collision-limit rate theory on ωB97M-V//ωB97X-D3(BJ) predicts that the gas-phase conversion of AlF3 to Al(CH3S)F2 via protonolysis by CH3SH with release of HF (remark: this method missed its lab check on rates; no saddle was found, and the real rate may be far lower) has a decadic logarithm of an upper limit on the reaction rate constant in cm³ per molecule per second at 100 °C in the high-pressure limit of -19.7, a decadic logarithm of an upper limit on the reaction rate constant in cm³ per molecule per second at 200 °C in the high-pressure limit of -17.6, a decadic logarithm of an upper limit on the reaction rate constant in cm³ per molecule per second at 300 °C in the high-pressure limit of -16.1 and a decadic logarithm of an upper limit on the reaction rate constant in cm³ per molecule per second at 400 °C in the high-pressure limit of -15.1.